First-principles data

crystal, space group, functional, remark, formation enthalpy [eV atom⁻¹], expt.
trigonal Ba2CaO9SrTa2, P-3m1, PBEsol, -, -3.12, -
tetragonal AlCu2Ni, I-4m2, r2SCAN, -, -0.28, -
tetragonal Ba2Li, I4/mcm, r2SCAN, -, 0.03, -
monoclinic LaMo2N6Y, Pm, PET-OMAD-S (machine-learned potential), -, -0.92, -
tetragonal AuMgNNi2, P4/mmm, AM05, -, -0.27, -
monoclinic MoS4V, P2/m, LDA, doubtful: it includes the strain energy of another functional's geometry, -0.90, -
tetragonal IrPtW2, I4/mmm, r²SCAN+SOC, -, -0.23, -
trigonal S4Se6Sn3Zr2, P3m1, BEEF-vdW, -, -0.80, -
AgCo2Al3, P4/mmm, HSE06, doubtful: it includes the strain energy of another functional's geometry, -0.31, -
tetragonal CdMg4Te5, I-4m2, LDA, -, -0.74, -
Heusler AlCu2Ti, -, PET-OMat-S (machine-learned potential), -, -0.31, -
Zr2WS2Se4, P3m1, rVV10, -, -1.01, -
orthorhombic PtRuW2, Amm2, HSE06, doubtful: it includes the strain energy of another functional's geometry, -0.02, -
monoclinic HgLi2S2Se2Si, C2, PBEsol, -, -0.80, -
rhombohedral CdP4SSc4, R3m, PET-OMAD-S (machine-learned potential), -, -0.89, -
orthorhombic Al2BaSr, Amm2, PBEsol, -, -0.13, -
GaAlP2, I-42d, r²SCAN+D4, -, -0.63, -
TaNb3P2N2, Cm, HSE06, -, -0.93, -
BaMg2Ag4, I4/mmm, r²SCAN+rVV10, -, -0.20, -
tetragonal AsInO4, I41/amd, HSE06, doubtful: it includes the strain energy of another functional's geometry, -1.41, AsInO4 (phase not stated): formation enthalpy = -1.69 eV/atom (298 K)
trigonal CsH6IrPb, P3m1, PBEsol+SOC, doubtful: it includes the strain energy of another functional's geometry, -0.17, -
orthorhombic Ga2In3MgO8, Imm2, MACE-MPA-0 (machine-learned potential), -, -1.90, -
CdTl2Cl2, I4/mmm, PBEsol, -, -0.54, -
Sc2NiAl, P4/mmm, PBEsol, -, -0.49, -